Task: estimate the r2SCAN meta-GGA result for neutral Sb_Te in USbTe [P4/nmm] (24-atom supercell, elemental reference states) (remark: doubtful: it includes the strain energy of another functional's geometry).
Answer: formation energy E_f 1.4 eV

Task: estimate the PET-MAD-S 1.6 (machine-learned potential) result for a neutral N vacancy (site 2 of 4) in Zr4NbCN4 [R3m] (30-atom cell, from the pure elements).
Answer: formation energy E_f 2.8 eV